We ran DFT-PBEsol on tetragonal N2PtSc2 (space group I4/mmm, #139) and found that its phonon-limited electrical resistivity at 300 K in the lowest-resistivity direction is 7.35 micro-ohm cm, its maximum-to-minimum directional resistivity ratio is 4.86, its resistivity due to phonon scattering at 77 K, calculated with Ziman's formula is 1.02 micro-ohm cm, its temperature coefficient of the phonon-limited resistivity at 300 K is 0.45 % per K, its Drude transport lifetime τtr at T = 300 K is 43.8 fs and its PBEsol plasma energy is 3.34 eV.
We ran DFT-PBEsol on tetragonal B2RaRu2 (space group I4/mmm, #139) and found that its phonon-limited electrical resistivity at 300 K in the lowest-resistivity direction is 91.42 micro-ohm cm, its maximum-to-minimum directional resistivity ratio is 9.44, its resistivity due to phonon scattering at 77 K, calculated with Ziman's formula is 24.46 micro-ohm cm, its temperature coefficient of the phonon-limited resistivity at 300 K is 0.37 % per K, its Drude transport lifetime τtr at T = 300 K is 7.6 fs and its PBEsol plasma energy is 2.22 eV.
We ran DFT-PBEsol on orthorhombic BaLiPbSn (space group Cmcm, #63) and found that its phonon-limited electrical resistivity at 300 K in the lowest-resistivity direction is 27.02 micro-ohm cm, its maximum-to-minimum directional resistivity ratio is 8.52, its resistivity due to phonon scattering at 77 K, calculated with Ziman's formula is 9.19 micro-ohm cm, its temperature coefficient of the phonon-limited resistivity at 300 K is 0.34 % per K, its Drude transport lifetime τtr at T = 300 K is 6.3 fs and its PBEsol plasma energy is 4.36 eV.
We ran DFT-PBEsol on tetragonal C2HfTa (space group P4/mmm, #123) and found that its phonon-limited electrical resistivity at 300 K in the lowest-resistivity direction is 12.46 micro-ohm cm, its maximum-to-minimum directional resistivity ratio is 1.29 and its resistivity of a square wire of width 8 nm at 300 K is 17.6 micro-ohm cm.
When tetragonal Cu2Si2Th (space group I4/mmm, #139) is calculated with DFT (r2SCAN), the phonon-limited electrical resistivity at 300 K in the lowest-resistivity direction is 22.17 micro-ohm cm, the maximum-to-minimum directional resistivity ratio is 1.47, the phonon-limited resistivity at 77 K from the Ziman formula (r2SCAN) is 4.05 micro-ohm cm, the temperature coefficient of the phonon-limited resistivity at 300 K in r2SCAN is 0.37 % per K, the τ_Drude (300 K, r2SCAN) is 14.4 fs and the ħω_p (r²SCAN) is 3.70 eV.
We ran DFT (r2SCAN) on B11 AgTi and found that its phonon-limited electrical resistivity at 300 K in the lowest-resistivity direction is 8.84 micro-ohm cm.
We ran DFT-PBEsol on HfBeSi (space group P63/mmc) and found that its phonon-limited electrical resistivity at 300 K in the lowest-resistivity direction is 12.50 micro-ohm cm, its maximum-to-minimum directional resistivity ratio is 1.11, its resistivity due to phonon scattering at 77 K, calculated with Ziman's formula is 1.54 micro-ohm cm, its temperature coefficient of the phonon-limited resistivity at 300 K is 0.422 % per K, its Drude transport lifetime τtr at T = 300 K is 45.7 fs and its PBEsol plasma energy is 2.83 eV.
When Pd2Be (space group I4/mmm) is calculated with DFT (r2SCAN), the phonon-limited electrical resistivity at 300 K in the lowest-resistivity direction is 2.98 micro-ohm cm, the maximum-to-minimum directional resistivity ratio is 1.64, the phonon-limited resistivity at 77 K from the Ziman formula (r2SCAN) is 0.45 micro-ohm cm, the temperature coefficient of the phonon-limited resistivity at 300 K in r2SCAN is 0.387 % per K, the τ_Drude (300 K, r2SCAN) is 28.0 fs and the ħω_p (r²SCAN) is 7.15 eV.
We ran DFT-PBEsol on tetragonal Al4Ir3Rh (space group P4/mmm, #123) and found that its phonon-limited electrical resistivity at 300 K in the lowest-resistivity direction is 4.86 micro-ohm cm, its maximum-to-minimum directional resistivity ratio is 1.01 and its resistivity of a square wire of width 8 nm at 300 K is 34.4 micro-ohm cm.
When tetragonal Cd2K2SbSn (space group P4mm, #99) is calculated with DFT (r2SCAN), the phonon-limited electrical resistivity at 300 K in the lowest-resistivity direction is 20.45 micro-ohm cm, the maximum-to-minimum directional resistivity ratio is 42.37, the phonon-limited resistivity at 77 K from the Ziman formula (r2SCAN) is 6.70 micro-ohm cm, the temperature coefficient of the phonon-limited resistivity at 300 K in r2SCAN is 0.34 % per K, the τ_Drude (300 K, r2SCAN) is 16.3 fs and the ħω_p (r²SCAN) is 3.15 eV.
When trigonal AuPd3Se6Tl2 (space group P-3m1, #164) is calculated with DFT (r2SCAN), the phonon-limited electrical resistivity at 300 K in the lowest-resistivity direction is 504.20 micro-ohm cm.
We ran DFT-PBEsol on Sc3Ru3SiAs2 (space group P-62m) and found that its phonon-limited electrical resistivity at 300 K in the lowest-resistivity direction is 7.55 micro-ohm cm, its maximum-to-minimum directional resistivity ratio is 25.63, its resistivity due to phonon scattering at 77 K, calculated with Ziman's formula is 3.48 micro-ohm cm, its temperature coefficient of the phonon-limited resistivity at 300 K is 0.364 % per K, its Drude transport lifetime τtr at T = 300 K is 15.9 fs and its PBEsol plasma energy is 3.83 eV.
When CaRuB4 (space group Cmmm) is calculated with DFT-PBEsol, the phonon-limited electrical resistivity at 300 K in the lowest-resistivity direction is 17.63 micro-ohm cm, the maximum-to-minimum directional resistivity ratio is 2.82, the resistivity due to phonon scattering at 77 K, calculated with Ziman's formula is 1.37 micro-ohm cm, the temperature coefficient of the phonon-limited resistivity at 300 K is 0.486 % per K, the Drude transport lifetime τtr at T = 300 K is 19.7 fs and the PBEsol plasma energy is 3.16 eV.
When hexagonal Al3CuGe2La3 (space group P-62m, #189) is calculated with DFT-PBEsol, the phonon-limited electrical resistivity at 300 K in the lowest-resistivity direction is 78.81 micro-ohm cm, the maximum-to-minimum directional resistivity ratio is 1.46, the resistivity due to phonon scattering at 77 K, calculated with Ziman's formula is 14.88 micro-ohm cm, the temperature coefficient of the phonon-limited resistivity at 300 K is 0.358 % per K, the Drude transport lifetime τtr at T = 300 K is 7.3 fs and the PBEsol plasma energy is 2.76 eV.
When BaIn2Al2 (space group I4/mmm) is calculated with DFT-PBEsol, the phonon-limited electrical resistivity at 300 K in the lowest-resistivity direction is 13.44 micro-ohm cm, the maximum-to-minimum directional resistivity ratio is 3.19, the resistivity due to phonon scattering at 77 K, calculated with Ziman's formula is 3.18 micro-ohm cm, the temperature coefficient of the phonon-limited resistivity at 300 K is 0.356 % per K, the Drude transport lifetime τtr at T = 300 K is 18.4 fs and the PBEsol plasma energy is 3.91 eV.
We ran DFT-PBEsol on MAX-phase CGaTi2 and found that its phonon-limited electrical resistivity at 300 K in the lowest-resistivity direction is 10.06 micro-ohm cm, its maximum-to-minimum directional resistivity ratio is 4.64, its resistivity due to phonon scattering at 77 K, calculated with Ziman's formula is 1.41 micro-ohm cm, its temperature coefficient of the phonon-limited resistivity at 300 K is 0.42 % per K, its Drude transport lifetime τtr at T = 300 K is 24.6 fs and its PBEsol plasma energy is 3.82 eV.